Calculated properties

At the DFT-HSE06 level, a C vacancy near the interface of SiO2 on the (0001) and (000-1) faces of 4H-SiC (SiO2 on silicon-face (0001) 4H-SiC, site in the SiC 1.3 Å away from interface 1, with 4 nearest-neighbour Si) (remark: one site in one model; includes a wider rearrangement of the stack; this method missed its lab check) shows a (0/-2) charge transition level above the VBM of 4H-SiC of 2.80 eV, an E_CBM − ε(0/-2) in 4H-SiC of 0.34 eV, an ε(0/-2) − E_VBM, a-SiO2 of 4.96 eV and a conduction band minimum of amorphous SiO2 minus the (0/-2) charge transition level of 2.51 eV.